Calculated properties

1. AuCuSn2 (P-3m1), (11-20) slab, 6.3 Å film: PBEsol mean nearest-neighbor separation 2.644 Å, slab thickness between the outermost nuclei 4.243 Å, smallest interatomic separation 2.598 Å
2. KICl2 (P21/c), neutral I vacancy (2-fold site), 32-atom cell: PBEsol average nearest-neighbor outward relaxation at the defect site 0.467 Å, largest displacement of a host atom 0.804 Å